Task: estimate the r²SCAN+rVV10 result for methoxo(methyl)bis(methylcyclopentadienyl)hafnium adsorbed on amorphous HfO2 film surface with an areal OH density of 6.7/nm² (1.19 nm² surface unit cell) (remark: one patch of a glass that a learned potential made).
Answer: change in the cell's dipole moment on adsorption (positive if its positive end points outward) 0.08 e Å, zero-point energy correction to the adsorption energy 0.03 eV and harmonic entropy change of adsorption, ΔS_ads(250 °C, 1 bar) -220 J/(mol K)

Q: What does r²SCAN+rVV10 give for aniline adsorbed on clean (110) surface of tantalum (1.23 nm² surface unit cell)?
A: The change in the cell's dipole moment on adsorption (positive if its positive end points outward) is 0.86 e Å, the adsorption-induced change in work function, ΔW is -1.29 eV, the zero-point energy correction to the adsorption energy is -0.11 eV and the harmonic entropy change of adsorption, ΔS_ads(250 °C, 1 bar) is -217 J/(mol K).

Task: estimate the r²SCAN+rVV10 result for MoO2Cl2 adsorbed on clean TiN (100) facet (1.16 nm² surface unit cell).
Answer: change in the cell's dipole moment on adsorption (positive if its positive end points outward) -0.88 e Å, adsorption-induced change in work function, ΔW 1.34 eV, zero-point energy correction to the adsorption energy 0.03 eV and harmonic entropy change of adsorption, ΔS_ads(250 °C, 1 bar) -207 J/(mol K)

Q: What does r²SCAN+rVV10 give for methoxo(methyl)bis(methylcyclopentadienyl)hafnium adsorbed on β-Si3N4(0001) surface with OH and NH densities of 6.0 and 6.0 nm⁻², respectively (1.50 nm² surface unit cell) (remark: the slab has a lower form)?
A: The change in the cell's dipole moment on adsorption (positive if its positive end points outward) is 0.56 e Å, the zero-point energy correction to the adsorption energy is 0.04 eV and the harmonic entropy change of adsorption, ΔS_ads(250 °C, 1 bar) is -226 J/(mol K).

Task: estimate the r²SCAN+rVV10 result for tetrakis(ethylmethylamido)hafnium adsorbed on Ru(0001), with a quarter layer of O in hcp hollows (2×2) (1.01 nm² cell) (remark: crowded by its periodic images).
Answer: change in the cell's dipole moment on adsorption (positive if its positive end points outward) 0.77 e Å, adsorption-induced change in work function, ΔW -1.39 eV, zero-point energy correction to the adsorption energy 0.14 eV and harmonic entropy change of adsorption, ΔS_ads(250 °C, 1 bar) -299 J/(mol K)

Task: estimate the r²SCAN+rVV10 result for ethanethiol adsorbed on clean (111) surface of copper (0.88 nm² surface unit cell).
Answer: change in the cell's dipole moment on adsorption (positive if its positive end points outward) 0.53 e Å, adsorption-induced change in work function, ΔW -1.07 eV, zero-point energy correction to the adsorption energy 0.02 eV and harmonic entropy change of adsorption, ΔS_ads(250 °C, 1 bar) -154 J/(mol K)

Task: estimate the r²SCAN+rVV10 result for SnCl4 adsorbed on dried amorphous SiO2, with strained, exposed Si and 1.4 free OH per nm² (1.45 nm² cell) (remark: one patch of a glass that a learned potential made; the slab has a lower form).
Answer: change in the cell's dipole moment on adsorption (positive if its positive end points outward) -0.15 e Å, zero-point energy correction to the adsorption energy 0.03 eV and harmonic entropy change of adsorption, ΔS_ads(250 °C, 1 bar) -172 J/(mol K)

Task: estimate the r²SCAN+rVV10 result for RuO4 adsorbed on Mo(110), with half a layer of O in threefold hollows (2×1) (1.12 nm² cell) (remark: includes a rearrangement of the surface; the adsorbed molecule has a nearly broken bond).
Answer: change in the cell's dipole moment on adsorption (positive if its positive end points outward) -0.16 e Å, adsorption-induced change in work function, ΔW 0.25 eV, zero-point energy correction to the adsorption energy 0.01 eV and harmonic entropy change of adsorption, ΔS_ads(250 °C, 1 bar) -184 J/(mol K)

Task: estimate the r²SCAN+rVV10 result for butanethiol adsorbed on ZnO(0001) (wurtzite, hydroxylated, bridging OH 5.6/nm²) (1.08 nm² surface unit cell) (remark: includes a rearrangement of the surface; the polar slab has an unscreened field).
Answer: change in the cell's dipole moment on adsorption (positive if its positive end points outward) 0.10 e Å, zero-point energy correction to the adsorption energy 0.03 eV and harmonic entropy change of adsorption, ΔS_ads(250 °C, 1 bar) -175 J/(mol K)

Task: estimate the r²SCAN+rVV10 result for GeH4 adsorbed on amorphous Si2N2O functionalized with NH2 at 1.7/nm², OH at 3.4/nm² and NH at 3.4/nm² (1.18 nm² surface unit cell) (remark: one patch of a glass that a learned potential made; the slab has a lower form).
Answer: change in the cell's dipole moment on adsorption (positive if its positive end points outward) -0.01 e Å, zero-point energy correction to the adsorption energy 0.04 eV and harmonic entropy change of adsorption, ΔS_ads(250 °C, 1 bar) -115 J/(mol K)

Task: estimate the r²SCAN+rVV10 result for H2 adsorbed on bare tetragonal W2N(001), of the β-Mo2N type (1.46 nm² cell) (remark: the adsorbed molecule has a nearly broken bond; the slab has a lower form).
Answer: change in the cell's dipole moment on adsorption (positive if its positive end points outward) 0.08 e Å, adsorption-induced change in work function, ΔW -0.10 eV, zero-point energy correction to the adsorption energy 0.13 eV and harmonic entropy change of adsorption, ΔS_ads(250 °C, 1 bar) -125 J/(mol K)

Task: estimate the r²SCAN+rVV10 result for bis(tert-butylimido)bis(dimethylamido)molybdenum adsorbed on a-MoO3 with 4.1 OH/nm² (Mo native oxide model) (1.46 nm² surface unit cell) (remark: an electron probably moves on adsorption; one patch of a glass that a learned potential made; the adsorbed molecule is an ion).
Answer: change in the cell's dipole moment on adsorption (positive if its positive end points outward) 1.34 e Å, zero-point energy correction to the adsorption energy 0.05 eV and harmonic entropy change of adsorption, ΔS_ads(250 °C, 1 bar) -227 J/(mol K)

Task: estimate the r²SCAN+rVV10 result for (benzene)(1,3-cyclohexadiene)ruthenium adsorbed on H-terminated Si(100)-(2×1), one H per surface dimer atom (1.18 nm² surface unit cell).
Answer: change in the cell's dipole moment on adsorption (positive if its positive end points outward) 0.13 e Å, zero-point energy correction to the adsorption energy 0.01 eV and harmonic entropy change of adsorption, ΔS_ads(250 °C, 1 bar) -179 J/(mol K)

Task: estimate the r²SCAN+rVV10 result for butanethiol adsorbed on hydroxylated ZrO2(-111) in the monoclinic phase, with 4.5 bridging OH/nm² (1.33 nm² surface unit cell) (remark: includes a rearrangement of the surface).
Answer: change in the cell's dipole moment on adsorption (positive if its positive end points outward) 0.12 e Å, zero-point energy correction to the adsorption energy 0.02 eV and harmonic entropy change of adsorption, ΔS_ads(250 °C, 1 bar) -185 J/(mol K)

Q: What does r²SCAN+rVV10 give for tetrakis(tert-butoxo)hafnium adsorbed on amorphous WO3 slab with a surface OH density of 4.1 per nm², modeling the native oxide on tungsten (1.46 nm² surface unit cell) (remark: one patch of a glass that a learned potential made)?
A: The change in the cell's dipole moment on adsorption (positive if its positive end points outward) is 0.66 e Å, the zero-point energy correction to the adsorption energy is 0.06 eV and the harmonic entropy change of adsorption, ΔS_ads(250 °C, 1 bar) is -251 J/(mol K).

Q: What does r²SCAN+rVV10 give for aniline adsorbed on H-terminated Co(0001) with one H atom in every fcc hollow (0.84 nm² surface unit cell)?
A: The change in the cell's dipole moment on adsorption (positive if its positive end points outward) is 0.02 e Å, the adsorption-induced change in work function, ΔW is -0.03 eV, the zero-point energy correction to the adsorption energy is 0.02 eV and the harmonic entropy change of adsorption, ΔS_ads(250 °C, 1 bar) is -161 J/(mol K).

Task: estimate the r²SCAN+rVV10 result for NH3 adsorbed on a full inhibitor layer of aniline (bound by aniline → C6H6N* + ½ H2; 2.0 per nm²) on bare W(110) (1.48 nm² cell) (remark: the reference surface relaxed to a lower form).
Answer: change in the cell's dipole moment on adsorption (positive if its positive end points outward) 0.16 e Å, adsorption-induced change in work function, ΔW -0.19 eV, zero-point energy correction to the adsorption energy 0.12 eV and harmonic entropy change of adsorption, ΔS_ads(250 °C, 1 bar) -153 J/(mol K)

Task: estimate the r²SCAN+rVV10 result for H2 adsorbed on amorphous TiO2 with 4.1 OH per nm², carrying the product of O-H* + MoCl5 → O-MoCl4* + HCl (1.46 nm² cell) (remark: one patch of a glass that a learned potential made).
Answer: change in the cell's dipole moment on adsorption (positive if its positive end points outward) 0.04 e Å, zero-point energy correction to the adsorption energy 0.07 eV and harmonic entropy change of adsorption, ΔS_ads(250 °C, 1 bar) -80 J/(mol K)

Q: What does r²SCAN+rVV10 give for (tert-butyl)phosphine adsorbed on unpassivated, adsorbate-free p(2x2) Si0.5Ge0.5(100) with buckled surface dimers (1.22 nm² surface unit cell) (remark: one random arrangement of the alloy)?
A: The change in the cell's dipole moment on adsorption (positive if its positive end points outward) is 0.73 e Å, the zero-point energy correction to the adsorption energy is 0.05 eV and the harmonic entropy change of adsorption, ΔS_ads(250 °C, 1 bar) is -175 J/(mol K).

Q: What does r²SCAN+rVV10 give for aniline adsorbed on 4H-SiC(0001), with one H on each top Si atom (0.98 nm² cell) (remark: on the hexagonally stacked one of this polytype's two terraces)?
A: The change in the cell's dipole moment on adsorption (positive if its positive end points outward) is -0.12 e Å, the zero-point energy correction to the adsorption energy is 0.02 eV and the harmonic entropy change of adsorption, ΔS_ads(250 °C, 1 bar) is -157 J/(mol K).

Task: estimate the r²SCAN+rVV10 result for dichlorobis(cyclopentadienyl)hafnium adsorbed on Cu2O(100) model of the Cu native oxide, with 5.6 bridging OH sites per nm² (1.43 nm² surface unit cell).
Answer: change in the cell's dipole moment on adsorption (positive if its positive end points outward) 0.34 e Å, zero-point energy correction to the adsorption energy 0.02 eV and harmonic entropy change of adsorption, ΔS_ads(250 °C, 1 bar) -204 J/(mol K)

Q: What does r²SCAN+rVV10 give for H2 adsorbed on a-Al2O3 (OH coverage 7.2 nm⁻²) after Ru(dmbd)(CO)3(g) → Ru(dmbd)(CO)2(ads) + CO(g) (1.11 nm² surface unit cell) (remark: one patch of a glass that a learned potential made; the slab has a lower form)?
A: The change in the cell's dipole moment on adsorption (positive if its positive end points outward) is -0.01 e Å, the zero-point energy correction to the adsorption energy is 0.05 eV and the harmonic entropy change of adsorption, ΔS_ads(250 °C, 1 bar) is -68 J/(mol K).

Task: estimate the r²SCAN+rVV10 result for bis(ethylcyclopentadienyl)ruthenium adsorbed on AlN(0001) with three NH2 and one NH3 per four surface Al atoms (1.00 nm² surface unit cell) (remark: crowded by its periodic images; the polar slab has an unscreened field).
Answer: change in the cell's dipole moment on adsorption (positive if its positive end points outward) -0.09 e Å, zero-point energy correction to the adsorption energy 0.01 eV and harmonic entropy change of adsorption, ΔS_ads(250 °C, 1 bar) -180 J/(mol K)